Calculated properties

GGA-PBEsol predicts that the (11-20) VGaC2 surface (P6_3mc, hexagonal) (6.6-Å-thick slab) has a surface energy of 1.89 J/m2. r²SCAN gives the (11-20) surface of Y4AgHg2In (R-3m) (5.2 Å film) a calculated band gap of 0.00 eV. r²SCAN gives the (11-20) WZ InP surface (6.3-Å-thick slab) a surface energy of 0.70 J/m2. Experimentally, InP (F-43m) has a surface energy of 0.86 J/m² ((110) face, fracture surface energy). r²SCAN+D3(BJ)-ATM predicts that a neutral N self-interstitial in ordered Ge2.5Si0.5N4 (I-4, tetragonal) (supercell of 28 atoms) has a net spin moment of the cell of 1 μB and a largest spin moment on one atom of 0.230 μB. PBE+D3(BJ) predicts that a 2D form of ordered W0.25Mo0.75Se0.5Te1.5 (Pm, monoclinic) (1 monolayer) (remark: doubtful) has a work function of 4.76 eV. BLYP predicts that the (010) CsGeBr2Cl surface (Cm, monoclinic) (4.0-Å-thick slab) (remark: doubtful: it includes the strain energy of another functional's geometry) has a surface energy of 0.03 J/m2. GFN1-xTB (tight binding) predicts that Ga2AlIn3P3As3 (P31m, trigonal) has a volume of 24.1 Å³/atom. GGA-PBE predicts that the (101) surface of Co2B (I4/mcm) (6.4 Å film) (remark: doubtful: it includes the strain energy of another functional's geometry) has a surface energy of 2.90 J/m2. r²SCAN predicts that a (100)-oriented slab of WTa (thickness: approx. 8 Å) has a work function of 3.99 eV. PET-OMat-S (machine-learned potential) predicts that Be2Co4GaGe (R-3m) has a volume of 10.4 Å³/atom. LDA predicts that a neutral S monovacancy (site 1 of 3) in ordered WS1.5Se0.5 (P3m1, trigonal) (24-atom supercell, elemental reference states) (remark: doubtful: it includes the strain energy of another functional's geometry) has a defect formation energy of 3.69 eV. r²SCAN gives the (100) ferroelectric orthorhombic HfO2 surface (7.9-Å-thick slab) an electron affinity of 2.89 eV. Measurements on HfO2 (phase not stated) find an electron affinity of 2.7 eV. GGA-PBE gives Bi substituting for Ti in ZrTi2N3 (C2/m) (1 in 10) a lattice constant a of 5.460 Å, a lattice constant b of 9.426 Å, a lattice constant c of 3.148 Å, a mean distance from the doped site to its 6 nearest neighbours of 2.366 Å and a change in volume per atom of 4.633 %. rev-vdW-DF2 predicts that a 2D form of ordered Sn0.375Ge0.625S0.375Se0.625 (Pm, monoclinic) (1 monolayer) has an energy of formation of -0.30 eV/atom. GGA-PBE gives NiRbKO2 (Cmcm, orthorhombic) a net moment of 0.40 μB/atom. HSE03 predicts that AlInScN3 (P3m1, trigonal) has a calculated widest gap near the Fermi level of 2.658 eV and a calculated gap between filled and empty levels of 2.658 eV.